First-principles data

We ran r²SCAN on Cu₄Au₄Sn (space group I4/m) and found that its reflectance (450 nm) is 60 %, its reflectance (550 nm) is 63 %, its reflectance (633 nm) is 70 % and its reflectance (650 nm) is 72 %.
We ran r2SCAN+rVV10 on NaSbBr₄ (space group C2/c) and found that its hole mass (along b) is 1.2 m_e, its hole mass (at 12° from c) is 1.4 m_e and its hole mass (at 12° from the normal to the bc plane) is 6.7 m_e.
When K₃Bi₂PaO₉ (space group P3̄m1) is calculated with r2SCAN + spin-orbit coupling, the valence spin splitting is 0.00 meV, the valence spin splitting coefficient α is 0.00 eV Å, the conduction spin splitting is 0.00 meV and the conduction spin splitting coefficient α is 0.00 eV Å.
When CaCO3 (space group Pnma) is calculated with r²SCAN, the nearest neighbours (C–O) is 1.28 Å and the nearest neighbours (Ca–O) is 2.36 Å.
We ran r2SCAN+U on Rb₂NaNiF₆ (space group I4/mmm) and found that its field gradient Vzz (Rb) is -1.08 ×10²¹ V/m², its field gradient's asymmetry (Rb) is 0.00, its quadrupole coupling size (Rb) is 3.49 MHz, its highest NQR line (Rb) is 1.74 MHz, its field gradient Vzz (Na) is 0.69 ×10²¹ V/m² and its field gradient's asymmetry (Na) is 0.00.
When VMnNi₂ (space group I4/mmm) is calculated with r²SCAN, the bulk modulus is 170 GPa.
We ran r²SCAN on Ni4IrPd3 (space group I4/mmm) and found that its interband ε2 (0.5 eV) is 137, its interband ε2 (0.75 eV) is 70, its interband ε2 (1 eV) is 49, its interband ε2 (1.25 eV) is 41, its interband ε2 (1.5 eV) is 33 and its interband ε2 (2 eV) is 21.
When antiperovskite Sr₃SnO is calculated with r2SCAN+rVV10, the interband ε2 (3 eV) is 11 and the interband ε2 (5 eV) is 5.7.